* monoclinic hafnia, Ir at an interstitial site, spin-polarized, total moment 1 μB at charge state +2 and 0 μB at charge state +1: HISS (remark: the host also self-traps holes; from an extrapolated curve; such barriers missed their lab check, and real ones can be far lower) height of the crossing point above the initial-state minimum in the configuration coordinate diagram, hole capture at q = +1 1.20 eV
* c-silicon, complex of Zn on a lattice site and Li at an interstitial site, spin-polarized, total moment 1 μB at charge state 0 and 0 μB at charge state -1: DD-r²SCAN (remark: from an extrapolated curve; such barriers missed their lab check, and real ones can be far lower) classical activation energy for electron capture at charge 0, from the CC diagram 0.92 eV, non-radiative electron-capture barrier by Marcus theory, starting from charge state 0 1.95 eV, Marcus activation energy for hole capture by the defect in charge state -1 0.06 eV
* β-silicon nitride, O substituting for N, N site type: 3 × Si at mean 1.73 Å, spin polarization 1 μB at q = 0 and 0 μB at q = -1: DD-r²SCAN (remark: one charge is never the lowest (negative U); such barriers missed their lab check, and real ones can be far lower) classical activation energy for electron capture at charge 0, from the CC diagram 0.27 eV, non-radiative electron-capture barrier by Marcus theory, starting from charge state 0 0.25 eV, Marcus activation energy for hole capture by the defect in charge state -1 1.92 eV
* 4H-silicon carbide (P63mc, No. 186), S substituting for Si, quasi-cubic Si site, spin moment 0 μB in charge state +2 and 1 μB in charge state +1: HSE06 (remark: the same atoms are lower as another defect; the carrier changes its orbital on the way; such barriers missed their lab check, and real ones can be far lower) height of the crossing point above the initial-state minimum in the configuration coordinate diagram, hole capture at q = +1 0.25 eV